DFT results

| compound | case | functional | remark | result |
|---|---|---|---|---|
| perovskite LaAlO3 | (111) film at 0% biaxial strain, space group Imma, pseudocubic axes a ≤ b ≤ c, single domain at 0 K and fixed strain | DFT (LDA) | not checked against measurements | relative permittivity normal to the film between −1 and +1 MV/cm 24.4; out-of-plane polarization change ΔP⊥ under an applied field of 1 MV/cm 2.07 μC cm⁻²; stored energy density U (E = 1 MV/cm, out of plane) 1.04 J/cm³ |
| perovskite CaTiO3 with 2 Hf for Ti in 8 formula units | one quasi-random cell, stress-free, space group P21, pseudocubic axes a ≤ b ≤ c, single domain at 0 K and fixed strain | r²SCAN+rVV10 with PBEsol's Born charges and ε∞ | this method missed its lab check; r2SCAN+rVV10 overestimates undoped CaTiO3's permittivity | dielectric constant along a between fields of ±1 MV/cm 124; induced polarization along the a axis at E = 1 MV/cm 10.85 μC cm⁻²; energy-storage density W at E = 1 MV/cm (E ∥ a) 3.52 J/cm³ |
| Sc/Ta co-substituted rutile TiO2 (2 Sc and 2 Ta per 8 f.u., each replacing one Ti) | lowest arrangement found, stress-free, space group Imma, the ideal rutile cell's axes a ≤ b, single domain at 0 K and fixed strain | r²SCAN+rVV10 with PBEsol's Born charges and ε∞ | this method missed its lab check; functionals disagree on whether it's polar; undoped rutile TiO2 comes out much too soft | dielectric constant along c between fields of ±1 MV/cm 253; ΔPc at 1 MV/cm 22.29 μC cm⁻²; charged energy density for a c-axis field of 1 MV/cm 6.84 J/cm³ |
| a (001) superlattice of anatase TiO2 and ZrO2 | 1 and 1 cation planes in turn, stress-free, space group C2, the ideal anatase cell's axes a ≤ b, single domain at 0 K and fixed strain | DFT (LDA) | the same calculation in r2SCAN+rVV10 missed its lab check; the cell is polar, so this may be a frozen ferroelectric's response | out-of-plane dielectric constant between fields of ±1 MV/cm 23.8; electric-field-induced polarisation along the stacking direction at 1 MV/cm 2.02 μC cm⁻²; stored energy density at an out-of-plane field of 1 MV/cm 1.01 J/cm³ |
| anatase TiO2 with 1 N for O and 1 interstitial H in 8 formula units | lowest arrangement found, stress-free, space group Cm, the ideal anatase cell's axes a ≤ b, single domain at 0 K and fixed strain | DFT-PBEsol | the same calculation in r2SCAN+rVV10 missed its lab check | εr along b between E = −1 and +1 MV/cm 65.1; ΔPb from 0 to 1 MV/cm (E ∥ b) 5.67 μC cm⁻²; energy stored per unit volume in a 1 MV/cm field parallel to b 2.80 J/cm³ |
| superlattice of alternating (001) layers of anatase TiO2 and GeO2 | 2 and 2 cation planes in turn, stress-free, space group P21/m, the ideal anatase cell's axes a ≤ b, single domain at 0 K and fixed strain | DFT (LDA) | the same calculation in r2SCAN+rVV10 missed its lab check | out-of-plane dielectric constant between fields of ±1 MV/cm 12.7; electric-field-induced polarisation along the stacking direction at 1 MV/cm 1.04 μC cm⁻²; stored energy density at an out-of-plane field of 1 MV/cm 0.52 J/cm³ |
| rutile TiO2/ZrO2 (100) superlattice | 3 and 1 cation planes in turn, stress-free, space group P2, the ideal rutile cell's axes, single domain at 0 K and fixed strain | r²SCAN+rVV10 with PBEsol's Born charges and ε∞ | this method missed its lab check; the cell is polar, so this may be a frozen ferroelectric's response; undoped rutile TiO2 comes out much too soft | out-of-plane dielectric constant between fields of ±1 MV/cm 75.9; electric-field-induced polarisation along the stacking direction at 1 MV/cm 6.64 μC cm⁻²; stored energy density at an out-of-plane field of 1 MV/cm 3.30 J/cm³ |
| Sr-doped anatase TiO2 with 1 Sr substituting for Ti and 1 oxygen vacancy per 8 formula units | most stable configuration found, cell and ions fully relaxed, P1 symmetry, ideal anatase axes (a ≤ b), single-domain response at fixed strain, T = 0 K | DFT (LDA) | the same calculation in r2SCAN+rVV10 missed its lab check; the anatase cell is probably only metastable; the anatase cell is partly reconstructed | dielectric constant along a between fields of ±1 MV/cm 29.8; field-induced polarization along a at 1 MV/cm (stiffer sense) 2.46 μC cm⁻²; volumetric energy density on charging to 1 MV cm⁻¹ in the dielectrically stiffer sense along a 1.22 J/cm³; ΔPa at E = 1 MV/cm (softer polarity) 2.63 μC cm⁻²; volumetric energy density on charging to 1 MV cm⁻¹ in the dielectrically softer sense along a 1.33 J/cm³ |
| rutile TiO2 with 1 Ti replaced by Sc and 1 O by F in a supercell of 16 formula units | minimum-energy arrangement among those tried, cell and ions relaxed to zero stress, Cm, a ≤ b along the undistorted rutile axes, single-domain state, fixed cell, 0 K | r²SCAN+rVV10 with PBEsol's Born charges and ε∞ | this method missed its lab check; functionals disagree on how polar it is; the cell is polar, so this may be a frozen ferroelectric's response; undoped rutile TiO2 comes out much too soft | dielectric constant along c between fields of ±1 MV/cm 277; electric polarisation induced by a 1 MV/cm field in the less polarisable sense of the c axis 23.45 μC cm⁻²; energy-storage density W at E = 1 MV/cm (E ∥ c, stiffer polarity) 9.17 J/cm³; polarization change ΔP from 0 to 1 MV/cm along the softer of the ±c directions 25.37 μC cm⁻²; stored energy density at 1 MV/cm along c (softer field polarity) 9.39 J/cm³ |
| rutile TiO2 with 1 Al_Ti and 1 H_i per 8-f.u. cell | lowest-energy configuration sampled, (110) thin film at +2% biaxial epitaxial strain, space group P1, axes referred to ideal rutile with a ≤ b, monodomain at 0 K and constant strain | DFT (LDA) | the same calculation in r2SCAN+rVV10 missed its lab check; the cell is polar, so this may be a frozen ferroelectric's response; undoped rutile TiO2 comes out much too soft | relative permittivity normal to the film between −1 and +1 MV/cm 78.7; change in out-of-plane polarization from 0 to 1 MV/cm, for the stiffer sign of the field 6.40 μC cm⁻²; energy stored per unit volume at a through-thickness field of 1 MV/cm of the stiffer polarity 3.06 J/cm³ |
| rutile-type TiO2 | (110) film biaxially strained by 0%, P42/mnm structure, indexed on the parent rutile cell with a ≤ b, single domain, clamped at constant strain, 0 K | DFT (LDA) | the same calculation in r2SCAN+rVV10 missed its lab check; undoped rutile TiO2 comes out much too soft | relative permittivity normal to the film between −1 and +1 MV/cm 163; out-of-plane polarization change ΔP⊥ under an applied field of 1 MV/cm 14.35 μC cm⁻²; stored energy density U (E = 1 MV/cm, out of plane) 6.54 J/cm³ |
| Hf-doped rutile TiO2 (1 Hf replacing Ti in 16 formula units) | stress-free, space group Fmm2, the ideal rutile cell's axes a ≤ b, single domain at 0 K and fixed strain | DFT-PBEsol | the same calculation in r2SCAN+rVV10 missed its lab check; functionals disagree on whether it's polar; the cell is polar, so this may be a frozen ferroelectric's response; undoped rutile TiO2 comes out much too soft | εr along b between E = −1 and +1 MV/cm 278; ΔPb from 0 to 1 MV/cm (E ∥ b) 24.55 μC cm⁻²; energy stored per unit volume in a 1 MV/cm field parallel to b 7.71 J/cm³ |